According to RS-DDH, Te (space group P3₂21, trigonal) has a calculated bandgap of 1.27 eV. Experiment gives Te (helical chains) a band gap of 0.33 eV.